compound  symmetry  system  functional  remark  result
ZrRu4Zn2Ge  P4/mmm  -  HSE  -  calculated E_gap 0.0 eV
Co2 Nb1 Zn1  Fm-3m, cubic  ε_biax = +2.4% in the (001) plane, all other strains zero  HSE  doubtful  lowest ω_opt(Γ) (< 0 if imaginary) 167.3 cm⁻¹
As1 Cs2 Sb1 Zn2  P-6m2, hexagonal  -  PBE0  -  volume per atom 34 A^3/atom
Hf1 Ru6 Sc3 Zr2  Immm, orthorhombic  -  GGA-PBEsol  -  speed of sound (longitudinal, polycrystalline) 5.650 km/s; transverse acoustic velocity vT in polycrystalline form 3.024 km/s; Debye temperature (elastic) 396.7 K